{"formula": "HfTi2O6", "sg": "I41/amd", "xc": "r2SCAN+rVV10", "magnetization M [Bohr magnetons per atom]": 0.00}
{"formula": "Hf2CO", "sg": "R-3m", "xc": "r2SCAN", "magnetization M [Bohr magnetons per atom]": 0.00}
{"formula": "trigonal W2AsTe4", "sg": "P-3m1, #164", "xc": "HSE06", "calculated smallest direct band-gap energy E_g,dir [eV]": 1.37}
{"formula": "CdSb2", "sg": "Pna21", "xc": "HSE06", "calculated smallest direct band-gap energy E_g,dir [eV]": 1.23}